Computed values

At the HSE06 level, cubic Pb$_8$Ti$_7$SiO$_{24}$ (No. 221) shows a calculated fundamental gap including spin–orbit effects of 2.58 eV, a mass density of 8.44 g/cm³ and a decomposition energy (negative if stable) of 87 meV/atom. According to HSE06, triclinic Ba$_8$LaRh$_7$F$_{40}$ (No. 2) has a calculated fundamental gap including spin–orbit effects of 2.90 eV. According to r²SCANh, rhombohedral Bi$_{16}$Sc$_{15}$SbO$_{48}$ (No. 146) has a calculated fundamental gap including spin–orbit effects of 2.42 eV, a mass density of 7.36 g/cm³ and a decomposition energy (negative if stable) of 56 meV/atom. According to HSE06, orthorhombic BaSr$_{11}$Cu$_{12}$Sc$_{12}$Se$_{36}$ (No. 44) has a calculated fundamental gap including spin–orbit effects of 1.45 eV. According to r²SCANh, Pb15Tm8GeSb8O48 (P1) (remark: 4f levels left out) has a calculated fundamental gap including spin–orbit effects of 3.51 eV. At the r²SCANh level, LuSc7Al24N32 (Cmm2) shows a calculated fundamental gap including spin–orbit effects of 4.01 eV, a mass density of 3.60 g/cm³ and a decomposition energy (negative if stable) of 216 meV/atom. At the HSE06 level, monoclinic SrCa$_3$Ti$_4$O$_{12}$ (No. 6) shows a calculated fundamental gap including spin–orbit effects of 3.86 eV. According to HSEsol, tetragonal Mg$_4$Cd$_{11}$ZnTe$_{16}$ (No. 121) has a calculated fundamental gap including spin–orbit effects of 1.63 eV, a mass density of 5.34 g/cm³ and a decomposition energy (negative if stable) of 4 meV/atom. At the HSEsol level, Mg3Cd8ZnTe12 (P1) shows a calculated fundamental gap including spin–orbit effects of 1.66 eV, a mass density of 5.36 g/cm³ and a decomposition energy (negative if stable) of 4 meV/atom. According to HSE06, monoclinic Lu$_{31}$ScO$_{32}$(O$_2$)$_{16}$ (No. 8) has a calculated fundamental gap including spin–orbit effects of 5.85 eV. According to HSE06, monoclinic Lu$_{31}$AlO$_{32}$(O$_2$)$_{16}$ (No. 8) has a calculated fundamental gap including spin–orbit effects of 5.66 eV. According to r²SCANh, rhombohedral BiSc$_{24}$In$_7$S$_{48}$ (No. 146) has a calculated fundamental gap including spin–orbit effects of 2.17 eV, a mass density of 3.50 g/cm³ and a decomposition energy (negative if stable) of 46 meV/atom. According to r²SCANh, monoclinic YBi$_{12}$Sc$_{11}$O$_{48}$ (No. 5) has a calculated fundamental gap including spin–orbit effects of 2.54 eV, a mass density of 7.08 g/cm³ and a decomposition energy (negative if stable) of 31 meV/atom. According to r²SCANh, Ba16NbP7O24N8 (Cm) has a calculated fundamental gap including spin–orbit effects of 4.69 eV, a mass density of 5.45 g/cm³ and a decomposition energy (negative if stable) of 16 meV/atom. According to HSEsol, triclinic Cs$_8$Sm$_8$TiGe$_7$Se$_{32}$ (No. 1) (remark: 4f levels left out) has a calculated fundamental gap including spin–orbit effects of 2.48 eV. According to r²SCANh, monoclinic ZrTi$_{12}$Sn$_3$O$_{32}$ (No. 5) has a calculated fundamental gap including spin–orbit effects of 3.84 eV, a mass density of 5.02 g/cm³ and a decomposition energy (negative if stable) of 25 meV/atom. According to r²SCANh, triclinic ScAl$_{31}$C$_{16}$Se$_8$S$_8$ (No. 1) has a calculated fundamental gap including spin–orbit effects of 2.35 eV, a mass density of 3.20 g/cm³ and a decomposition energy (negative if stable) of 38 meV/atom. According to HSEsol, YIn15Te8Se16 (Cm) has a calculated fundamental gap including spin–orbit effects of 2.06 eV, a mass density of 4.93 g/cm³ and a decomposition energy (negative if stable) of 38 meV/atom. According to HSE06, triclinic Bi$_{15}$ScNb$_{16}$O$_{64}$ (No. 1) has a calculated fundamental gap including spin–orbit effects of 3.67 eV. At the B3LYP level, triclinic Ag$_{16}$Al$_8$B$_8$TeS$_{31}$ (No. 1) shows a calculated fundamental gap including spin–orbit effects of 3.08 eV, a mass density of 4.12 g/cm³ and a decomposition energy (negative if stable) of 102 meV/atom. According to HSE06, monoclinic Ba$_{24}$Sc$_{23}$GaO$_{60}$ (No. 6) has a calculated fundamental gap including spin–orbit effects of 4.19 eV. At the r²SCANh level, monoclinic PbBe$_{15}$Te$_8$S$_8$ (No. 5) shows a calculated fundamental gap including spin–orbit effects of 1.87 eV, a mass density of 4.41 g/cm³ and a decomposition energy (negative if stable) of 154 meV/atom. According to HSE06+D3, tetragonal BiGa$_3$(NO$_2$)$_4$(NO$_3$)$_{16}$ (No. 82) has a calculated fundamental gap including spin–orbit effects of 3.80 eV, a mass density of 2.46 g/cm³ and a decomposition energy (negative if stable) of 4 meV/atom. At the HSEsol level, triclinic Tl$_7$CuSn$_8$P$_8$S$_{32}$ (No. 1) shows a calculated fundamental gap including spin–orbit effects of 2.04 eV, a mass density of 4.46 g/cm³ and a decomposition energy (negative if stable) of 13 meV/atom. At the r²SCANh level, orthorhombic Zn$_8$In$_8$Al$_7$BO$_{32}$ (No. 42) shows a calculated fundamental gap including spin–orbit effects of 3.16 eV, a mass density of 5.69 g/cm³ and a decomposition energy (negative if stable) of 106 meV/atom. At the HSE06 level, triclinic Zn$_8$In$_7$BP$_8$S$_8$ (No. 1) shows a calculated fundamental gap including spin–orbit effects of 1.90 eV, a mass density of 4.37 g/cm³ and a decomposition energy (negative if stable) of 95 meV/atom. According to r²SCANh, monoclinic Ag$_8$Cd$_{16}$Ga$_7$AlS$_{32}$ (No. 8) has a calculated fundamental gap including spin–orbit effects of 2.28 eV, a mass density of 4.66 g/cm³ and a decomposition energy (negative if stable) of 0 meV/atom. At the r²SCANh level, monoclinic PbZn$_{31}$O$_{16}$S$_{16}$ (No. 5) shows a calculated fundamental gap including spin–orbit effects of 1.96 eV, a mass density of 5.05 g/cm³ and a decomposition energy (negative if stable) of 87 meV/atom. According to HSE06, triclinic Sr$_{24}$Hf$_6$O$_{35}$S (No. 1) has a calculated fundamental gap including spin–orbit effects of 4.80 eV. According to HSE06, rhombohedral MgCd$_3$(CO$_3$)$_4$ (No. 148) has a calculated fundamental gap including spin–orbit effects of 5.10 eV. According to HSEsol, Sr16BeZn7P16 (P1) has a calculated fundamental gap including spin–orbit effects of 1.40 eV, a mass density of 4.00 g/cm³ and a decomposition energy (negative if stable) of 11 meV/atom. At the r²SCANh level, monoclinic BiZn$_{16}$Al$_{15}$O$_{16}$N$_{16}$ (No. 8) shows a calculated fundamental gap including spin–orbit effects of 2.88 eV, a mass density of 4.96 g/cm³ and a decomposition energy (negative if stable) of 51 meV/atom.